Simulation summary

Within r²SCAN, MgReO3 in No. 148 is found to have a largest atomic moment of 1.00 μB, a magnetisation of 0.00 T and a lead of parallel spins over the best other order of -53 meV per magnetic atom.
Within r²SCAN, Sr2Cu(PO4)2 in C2/m is found to have a largest atomic moment of 0.68 μB, a magnetisation of 0.00 T and a lead of parallel spins over the best other order of -16 meV per magnetic atom.
Within r²SCAN, Na3NpO4 in Fmmm is found to have a largest atomic moment of 1.71 μB, a magnetisation of 0.00 T and a lead of parallel spins over the best other order of -1 meV per magnetic atom.
Within r²SCAN, V4Mn3Cu in Im-3m is found to have a largest atomic moment of 2.80 μB, a magnetisation of 0.12 T and a size of the spin polarisation at Fermi level of 3 %.
Within r²SCAN, LuHfFe4 in F-43m is found to have a largest atomic moment of 2.49 μB, a magnetisation of 0.93 T, a size of the spin polarisation at Fermi level of 21 % and a lead of parallel spins over the best other order of 162 meV per magnetic atom.
MnScO3 in No. 14 was studied in r2SCAN+U+rVV10, where its largest atomic moment equals 3.33 μB, its magnetisation equals 0.90 T and its lead of parallel spins over the best other order equals 2 meV per magnetic atom. When MnScO3 (hexagonal, P63cm) is measured, the ordered moment is 4 μB (for Mn, 4.2 K, approximate).
NaMnCr3S6 in No. 5 was studied in r²SCAN, where its largest atomic moment equals 4.38 μB and its magnetisation equals 0.83 T.
Within PBE, GdFe2Ni3 in No. 191 is found to have a largest atomic moment of 7.06 μB, a magnetisation of 0.08 T, a size of the spin polarisation at Fermi level of 57 % and a lead of parallel spins over the best other order of -15 meV per magnetic atom.